Simulation summary

When orthorhombic InGa2AlO6 [Pna21] is calculated with DFT-r2SCAN, the calculated Kane parameter E_p for the transition across the lowest direct bandgap is 0.49 eV.

We ran r²SCAN+rVV10, for the best-conducting or the mean polarisation on orthorhombic NiRhGe [Pnma] (remark: above a zero of ε1 at 0.44 eV that is too damped to count) and found that its first plasmon energy E_p (best-conducting or mean polarisation) is 20.14 eV.

We ran r²SCAN+rVV10 on tetragonal CuMg2InS4 [I-42m] and found that its r2SCAN-BTE κ_l ∥ a at room temperature is 9.35 W m-1 K-1, its component of the lattice thermal conductivity tensor along b at room temperature (DFT-r2SCAN, BTE) is 9.35 W m-1 K-1, its lattice contribution to the c-axis thermal conductivity at room temperature from Boltzmann transport theory at the r2SCAN level is 7.04 W m-1 K-1, its κ-weighted median phonon MFP (r2SCAN, BTE, 300 K) is 111.6 nm, its mean κ_lat at room temperature with no phonon–isotope scattering (r2SCAN phonon BTE) is 8.65 W m-1 K-1 and its Γ_4ph/Γ_total of heat-carrying phonons (r2SCAN+vdW, 300 K) is 16.5 %.

We ran Boltzmann equation in r²SCAN on orthorhombic CaY2Te4 [Pnma] (temperature: 300) and found that its r²SCAN-calculated mean κ_ph at room temperature is 1.67 W m-1 K-1, its smallest principal value of the lattice thermal conductivity tensor at room temperature from the Boltzmann transport equation with r²SCAN is 1.20 W m-1 K-1, its ratio of κ_L in the most conductive direction to that in the least conductive at room temperature (Boltzmann transport, r²SCAN) is 1.99, its r2SCAN Boltzmann-equation mean phonon linewidth relative to frequency at room temperature is 1.82 % and its ratio of coherence conductivity κ_c to total lattice thermal conductivity κ_L at room temperature (BTE with the r2SCAN functional) is 11.49 %.

When MoSi2-type OsAl2 is calculated with DFT-r2SCAN, the magnetic moment per atom is 0.00 μB/atom.

We ran DFT-r2SCAN on the (210) surface of rock-salt SnAs [Fm-3m] and found that its vacuum work function is 4.48 eV.

We ran DFT-r2SCAN on α-trizinc divanadate and found that its highest Γ-point phonon frequency without LO–TO splitting is 899 cm^-1, its frequency of the most intense Raman mode in the 700–1400 cm⁻¹ range is 860 cm^-1, its Raman scattering efficiency of the strongest peak in the 700–1400 cm⁻¹ range is 983.8 10⁻⁹ per cm and steradian, its integrated intensity of the strongest Raman peak between 700 and 1400 cm⁻¹ relative to the whole spectrum is 53 % and its total Raman scattering efficiency in the 700–1400 cm⁻¹ range (excluding LO modes) is 1074.0 10⁻⁹ per cm and steradian.

We ran DFT-r2SCAN on orthorhombic InAsO3 [Pnma] and found that its D_calc is 6.30 g/cm³, its energy relative to competing phases is 43 meV/atom and its E_coh is 4.27 eV per atom.

When orthorhombic AgPS [Pnma] is calculated with r²SCAN+rVV10, the D_calc is 4.63 g/cm³, the energy relative to competing phases is 39 meV/atom and the E_coh is 3.41 eV per atom.

When BaTi4O9 [Pmmn] (temperature: 300, mass of: Ba, mass: 6.0) is calculated with Boltzmann equation in r²SCAN, with Ba's mass set to 6, the share of κ_lat due to interband phonon tunnelling at room temperature (r2SCAN, Boltzmann equation, mass substitution on one element) is 25.86 %, the Γ_4ph/Γ_total of heat-carrying phonons at room temperature (r2SCAN, BTE, mass of one element changed) is 9.0 %, the phonon mean free path at 50% cumulative lattice thermal conductivity at room temperature (BTE, r2SCAN, one element's mass changed) is 7.9 nm, the a-axis lattice thermal conductivity κ_lat at room temperature with mass substitution on one element (r2SCAN, phonon BTE) is 4.63 W m-1 K-1, the b-direction κ_ph at room temperature from the Peierls–Boltzmann equation at the r²SCAN level, with one element assigned a different atomic mass is 2.81 W m-1 K-1 and the r²SCAN Boltzmann transport lattice thermal conductivity κ_lat along c at room temperature with an artificial mass for one element is 2.76 W m-1 K-1.

We ran DFT-r2SCAN on hexagonal Nb2Zn3Al [P63/mmc] (spin-orbit: if heavy) and found that its line resistivity at 8 nm linewidth and 300 K (square cross-section, r2SCAN with any spin-orbit coupling correction) is 24.5 μΩ cm.

When X1-erbium oxyorthosilicate is calculated with DFT-HSE06 (remark: 4f levels left out), the calculated lowest direct bandgap is 6.73 eV and the calculated E_gap with SO coupling is 6.51 eV.

We ran DFT-r2SCAN on Sr2FeTaO6 [P21/c] and found that its enthalpy of formation is -2.94 eV per atom.

We ran r²SCAN with the gap of HSE06, with independent particles on rhombohedral bismuth scandium oxide [R3c] and found that its k_film(532 nm) is 0.00 and its real part of the film's complex refractive index at 532 nm is 2.38.

When rhombohedral Tm2GeTe [R-3m] is calculated with Boltzmann equation in r²SCAN+rVV10, the ratio of coherence conductivity κ_c to total lattice thermal conductivity κ_L at room temperature (BTE with the r2SCAN functional) is 0.00 % and the mean relative phonon linewidth at room temperature (dispersion-corrected r2SCAN) is 0.5 %.

We ran DFT-HSE06 on rhombohedral LiGe3SbTe5 [R3m] and found that its calculated band gap E_g is 1.02 eV.

We ran AMSET without the carriers' screening of phonons (r²SCAN's bands fitted to HSE06's, with spin-orbit coupling) on Mo2SbAs3O12 [Pm] and found that its POP share of the total electron scattering rate at 900 K (pure crystal) is 67 %, its best-to-worst-axis S²σ ratio at 900 K from AMSET, at the electron concentration that maximizes the best-axis S²σ is 146.7, its peak n-type thermoelectric power factor S²σ at 900 K along the most favorable axis, from AMSET is 3.7 μW/(cm K²), its n-type electrical conductivity from AMSET at a carrier density of 10¹⁹ cm⁻³ and T = 900 K is 2 S/cm and its electron drift mobility μ computed using AMSET at a carrier density of 10¹⁹ cm⁻³ and 900 K is 1 cm² V⁻¹ s⁻¹.

We ran DFT-r2SCAN on tetragonal HoNi2Si3 [I4/mmm] and found that its hyperbolic window width ΔE is 0.00 eV, its CIELAB chroma is 7, its CIELAB L* is 71, its a* value is 7, its color coordinate b* is -1 and its minimum plasma energy over polarizations is 2.64 eV.

When tetragonal Cd2SnGeP4 [I-4] is calculated with DFT-r2SCAN, the volume is 23.9 Å³ per atom.

When monoclinic Zr3SnO8 [P2] is calculated with DFT-r2SCAN, the enthalpy of formation is -3.23 eV per atom.

We ran DFT-r2SCAN on the (121) orthorhombic Mg3Ag2Ga9 surface [Immm] and found that its surface energy γ is 0.69 J m-2.

When hexagonal NbReSi [P-62m] is calculated with DFT-r2SCAN, the bulk modulus B is 262 GPa.

We ran DFT-r2SCAN on Lu3Mn3Ga2Si [P-62m] and found that its shear modulus G is 62 GPa and its Young's modulus E is 149 GPa.

We ran DFT-r2SCAN on tetragonal CaMg2Au4 [I4/mmm] and found that its volume is 19.6 Å³ per atom.

We ran r²SCAN+rVV10 on orthorhombic Cs3In2Sb2 [Immm] and found that its reflectance difference between polarizations at 633 nm is 22 points.

When TbSnTe [P4/nmm] is calculated with DFT-r2SCAN, the enthalpy of formation is -1.13 eV per atom.

We ran r²SCAN+rVV10 on cubic ZnBe3Te4 [P-43m] and found that its r2SCAN-BTE κ_l ∥ a at room temperature is 26.14 W m-1 K-1, its component of the lattice thermal conductivity tensor along b at room temperature (DFT-r2SCAN, BTE) is 26.14 W m-1 K-1, its lattice contribution to the c-axis thermal conductivity at room temperature from Boltzmann transport theory at the r2SCAN level is 26.14 W m-1 K-1, its κ-weighted median phonon MFP (r2SCAN, BTE, 300 K) is 152.3 nm, its mean κ_lat at room temperature with no phonon–isotope scattering (r2SCAN phonon BTE) is 29.73 W m-1 K-1 and its proportion of heat-carrying phonon scattering due to four-phonon interactions in an r2SCAN BTE calculation at room temperature is 8.0 %.

We ran DFT-r2SCAN on the (001) monoclinic LaAu3Si2 surface [C2/m] and found that its surface energy γ is 0.87 J m-2.

We ran r²SCAN+rVV10 on Ba4SnSb [I41/amd] and found that its volume is 47.3 Å³ per atom.

When tetragonal LiY2Si2 [P4/mbm] is calculated with DFT-r2SCAN, the shear modulus G is 48 GPa and the Young's modulus E is 117 GPa.

When orthorhombic MgGa2SiN4 [Pmn21] (temperature: 300, grain: 20) is calculated with Boltzmann equation in r²SCAN, the orientation-averaged phonon thermal conductivity at room temperature from r²SCAN Boltzmann transport calculations is 76.62 W m-1 K-1, the smallest principal value of the lattice thermal conductivity tensor at room temperature from the Boltzmann transport equation with r²SCAN is 71.41 W m-1 K-1, the ratio of κ_L in the most conductive direction to that in the least conductive at room temperature (Boltzmann transport, r²SCAN) is 1.13, the r2SCAN Boltzmann-equation mean phonon linewidth relative to frequency at room temperature is 0.41 %, the ratio of coherence conductivity κ_c to total lattice thermal conductivity κ_L at room temperature (BTE with the r2SCAN functional) is 0.22 % and the r²SCAN κ_l,avg at room temperature and grain size d = 20 nm is 8.58 W m-1 K-1.

We ran PBE0 on cubic Sc3Al5O12 [Ia-3d] and found that its calculated band gap E_g is 6.65 eV.